Simulation summary

Zn4TeSe2S [I-42m, #121]
functional: r2SCAN
frequency of the strongest IR mode: 199 cm^-1
maximum IR mode intensity: 518 km/mol
total integrated IR intensity: 1665 km/mol
highest LO frequency of the IR-active modes: 312 cm^-1

Cu2SiSe3 [Cmc21, #36]
functional: r2SCAN
average phonon frequency of the Cu atoms: 119 cm^-1
average phonon frequency of the Si atoms: 336 cm^-1
average phonon frequency of the Se atoms: 161 cm^-1

half-Heusler ZrNiGe [F-43m]
functional: r2SCAN
remark: signs depend on the cell's orientation
ionic part of the EO coefficient r41: -0.52 pm/V

AgCd2AlS4 [I-42m, #121]
functional: HSE06
ε_inf: 5.05
optical index n: 2.25
Δn: 0.035
below-gap reflectance: 0.148
high-frequency polarizability α∞: 25.5 Å³ per formula unit